Simulation summary

formula & system & method & remark & result \\
\hline
Zn-site Sn near the a-Al$_{2}$O$_{3}$/a-InGaZn$_{4}$O$_{7}$ interface & 1.4 Å deep in the a-InGaZn$_{4}$O$_{7}$ layer measured from interface 2, bonded to 4 O & r2SCAN & one site in one model; the glass itself may hold the carrier; includes a wider rearrangement of the stack; not converged with the cell's size; the same calculation in HSE06 missed its lab check & +2/0 trap level above the valence band edge of amorphous InGaZn$_{4}$O$_{7}$ 1.22 eV \\
C on O's site near the interface of amorphous HfO2 on amorphous InGaZn4O7 & 0.2 Å into the amorphous HfO2 from interface 1 & HSE06 & one site in one model; includes a wider rearrangement of the stack; an unsure charge correction; its depth differs with its charge; this method missed its lab check & +6/+4 trap level above the valence band edge of amorphous InGaZn$_{4}$O$_{7}$ 2.26 eV \\